DFT results

According to DFT-PBEsol, the Mn solute atom at the (111) surface of Rh (elemental rhodium) (space group #225) (vicinal (332) face without reconstruction, 12.3 Å terraces separated by close-packed B ledges (triangular microfacets), one Mn solute per 8.0 Å of ledge, incorporated in place of an edge Rh atom) has a Mn site moment, m(Mn) of 3.6 μ_B.
According to r²SCAN+rVV10 on rescaled PBEsol geometries, the Mn solute atom at the (110) surface of W (wolfram) (space group #229) (Mn adatom at the step of unreconstructed vicinal (5 4 -1), 11.6 Å wide terraces, one Mn every 8.2 Å along the [1-11] step direction) (remark: relaxed with another moment than this method's) has a Mn site moment, m(Mn) of 3.9 μ_B.
According to RPBE on r²SCAN geometries, vacancy-mediated Mn diffusion in TiB<sub>2</sub> (titanium diboride) (space group #191) (substitutional on the Ti site, paired with V_Ti) has a μ(Mn) at the transition state of 2.08 μ_B.